{"formula": "LaCuNb2O7Cl", "sg": "P4/mmm", "xc": "r2SCAN+U", "average net Bader charge per La atom [e]": 2.20, "average net Bader charge per Cu atom [e]": 1.24, "average net Bader charge per Nb atom [e]": 2.88, "average net Bader charge per O atom [e]": -1.22, "average net Bader charge per Cl atom [e]": -0.63}
{"formula": "Mg2SbS", "sg": "R-3m", "xc": "r2SCAN", "average net Bader charge per Mg atom [e]": 1.65, "average net Bader charge per Sb atom [e]": -1.53, "average net Bader charge per S atom [e]": -1.77}
{"formula": "Sr6Ni2Ag", "sg": "Immm", "xc": "r2SCAN", "average net Bader charge per Sr atom [e]": 1.01, "average net Bader charge per Ni atom [e]": -1.72, "average net Bader charge per Ag atom [e]": -2.04}
{"formula": "La2Zn3GaGe4", "sg": "P-4m2", "xc": "r2SCAN", "average net Bader charge per La atom [e]": 1.55, "average net Bader charge per Zn atom [e]": 0.03, "average net Bader charge per Ga atom [e]": -0.08, "average net Bader charge per Ge atom [e]": -0.78}
{"formula": "Zr6CuZn", "sg": "Pm-3", "xc": "r2SCAN", "average net Bader charge per Zr atom [e]": 0.52, "average net Bader charge per Cu atom [e]": -1.63, "average net Bader charge per Zn atom [e]": -1.49}
{"formula": "CaSbO2I", "sg": "P2_1/m", "xc": "r2SCAN", "average net Bader charge per Ca atom [e]": 1.59, "average net Bader charge per Sb atom [e]": 1.87, "average net Bader charge per O atom [e]": -1.36, "average net Bader charge per I atom [e]": -0.74}
{"formula": "CuAu2F8", "sg": "P-1", "xc": "r2SCAN+U+rVV10", "average net Bader charge per Cu atom [e]": 1.48, "average net Bader charge per Au atom [e]": 1.59, "average net Bader charge per F atom [e]": -0.58}
{"formula": "MgCo6Ga5", "sg": "Immm", "xc": "r2SCAN", "average net Bader charge per Mg atom [e]": 1.60, "average net Bader charge per Co atom [e]": -0.43, "average net Bader charge per Ga atom [e]": 0.20}
{"formula": "CaLa2YBi4", "sg": "P2/m", "xc": "r2SCAN+rVV10", "average net Bader charge per Ca atom [e]": 1.39, "average net Bader charge per La atom [e]": 1.54, "average net Bader charge per Y atom [e]": 1.71, "average net Bader charge per Bi atom [e]": -1.54}
{"formula": "Hf3TiAl8", "sg": "R3m", "xc": "r2SCAN", "average net Bader charge per Hf atom [e]": 0.85, "average net Bader charge per Ti atom [e]": 0.93, "average net Bader charge per Al atom [e]": -0.44}
{"formula": "ZrCuSiAs-type LaZnAsO", "sg": "P4/nmm", "xc": "r2SCAN", "average net Bader charge per La atom [e]": 2.02, "average net Bader charge per Zn atom [e]": 0.52, "average net Bader charge per As atom [e]": -1.20, "average net Bader charge per O atom [e]": -1.35}
{"formula": "ScNb5C3", "sg": "C2/m", "xc": "r2SCAN", "average net Bader charge per Sc atom [e]": 1.55, "average net Bader charge per Nb atom [e]": 0.93, "average net Bader charge per C atom [e]": -2.06}
{"formula": "NaY(IO3)4", "sg": "Cc", "xc": "r2SCAN+rVV10", "average net Bader charge per Na atom [e]": 0.90, "average net Bader charge per Y atom [e]": 2.35, "average net Bader charge per I atom [e]": 2.72, "average net Bader charge per O atom [e]": -1.18}
{"formula": "PtAlO2", "sg": "R-3m", "xc": "r2SCAN", "average net Bader charge per Pt atom [e]": 0.44, "average net Bader charge per Al atom [e]": 2.59, "average net Bader charge per O atom [e]": -1.51}
{"formula": "Sr2MgMoN4", "sg": "Pmmn", "xc": "r2SCAN", "average net Bader charge per Sr atom [e]": 1.50, "average net Bader charge per Mg atom [e]": 1.69, "average net Bader charge per Mo atom [e]": 2.13, "average net Bader charge per N atom [e]": -1.71}
{"formula": "Zr3Fe4Sn4", "sg": "Pnma", "xc": "r2SCAN", "average net Bader charge per Zr atom [e]": 1.31, "average net Bader charge per Fe atom [e]": -0.20, "average net Bader charge per Sn atom [e]": -0.78}
{"formula": "Sn4AsTe2S", "sg": "P2/m", "xc": "r2SCAN+rVV10", "average net Bader charge per Sn atom [e]": 0.78, "average net Bader charge per As atom [e]": -0.81, "average net Bader charge per Te atom [e]": -0.65, "average net Bader charge per S atom [e]": -1.01}
{"formula": "CaY2HfO6", "sg": "R3", "xc": "r2SCAN", "average net Bader charge per Ca atom [e]": 1.58, "average net Bader charge per Y atom [e]": 2.22, "average net Bader charge per Hf atom [e]": 2.66, "average net Bader charge per O atom [e]": -1.45}
{"formula": "TmCrTeO6", "sg": "P-31c", "xc": "r2SCAN+U", "average net Bader charge per Tm atom [e]": 2.32, "average net Bader charge per Cr atom [e]": 1.89, "average net Bader charge per Te atom [e]": 3.44, "average net Bader charge per O atom [e]": -1.28}
{"formula": "Y3Ag2Si4", "sg": "C2/m", "xc": "r2SCAN", "average net Bader charge per Y atom [e]": 1.71, "average net Bader charge per Ag atom [e]": -0.95, "average net Bader charge per Si atom [e]": -0.81}
{"formula": "SrCl2·6H2O", "sg": "P321", "xc": "r2SCAN+rVV10", "average net Bader charge per Sr atom [e]": 1.71, "average net Bader charge per O atom [e]": -1.25, "average net Bader charge per H atom [e]": 0.61, "average net Bader charge per Cl atom [e]": -0.75}
{"formula": "Ba11P10", "sg": "Immm", "xc": "r2SCAN+rVV10", "average net Bader charge per Ba atom [e]": 1.27, "average net Bader charge per P atom [e]": -1.39}
{"formula": "MoMnCo2", "sg": "P4/mmm", "xc": "r2SCAN", "average net Bader charge per Mo atom [e]": 0.36, "average net Bader charge per Mn atom [e]": 0.52, "average net Bader charge per Co atom [e]": -0.44}
{"formula": "BaAu9In2", "sg": "R-3m", "xc": "r2SCAN", "average net Bader charge per Ba atom [e]": 1.41, "average net Bader charge per Au atom [e]": -0.28, "average net Bader charge per In atom [e]": 0.57}
{"formula": "KMg2ReN4", "sg": "Pmn21", "xc": "r2SCAN", "average net Bader charge per K atom [e]": 0.78, "average net Bader charge per Mg atom [e]": 1.71, "average net Bader charge per Re atom [e]": 2.31, "average net Bader charge per N atom [e]": -1.63}
{"formula": "Cu2CdCl4", "sg": "P-42m", "xc": "r2SCAN", "average net Bader charge per Cu atom [e]": 0.65, "average net Bader charge per Cd atom [e]": 1.16, "average net Bader charge per Cl atom [e]": -0.61}
{"formula": "C11H16BrClNOPt", "sg": "P-1", "xc": "r2SCAN+rVV10", "average net Bader charge per Cl atom [e]": -0.58}
{"formula": "TaCo3B2", "sg": "Imma", "xc": "r2SCAN", "average net Bader charge per Ta atom [e]": 1.45, "average net Bader charge per Co atom [e]": -0.18, "average net Bader charge per B atom [e]": -0.46}
{"formula": "Nb2VSe2S4", "sg": "P3m1", "xc": "r2SCAN+rVV10", "average net Bader charge per Nb atom [e]": 1.73, "average net Bader charge per V atom [e]": 1.36, "average net Bader charge per Se atom [e]": -0.67, "average net Bader charge per S atom [e]": -0.87}
{"formula": "Mn3VSe8", "sg": "R-3m", "xc": "r2SCAN+rVV10", "average net Bader charge per Mn atom [e]": 1.14, "average net Bader charge per V atom [e]": 1.43, "average net Bader charge per Se atom [e]": -0.60}
{"formula": "HfTi3C2As2", "sg": "P3m1", "xc": "r2SCAN", "average net Bader charge per Hf atom [e]": 1.79, "average net Bader charge per Ti atom [e]": 1.61, "average net Bader charge per C atom [e]": -2.06, "average net Bader charge per As atom [e]": -1.25}
{"formula": "LaAuSb2", "sg": "P4/nmm", "xc": "r2SCAN+rVV10", "average net Bader charge per La atom [e]": 1.52, "average net Bader charge per Au atom [e]": -0.57, "average net Bader charge per Sb atom [e]": -0.47}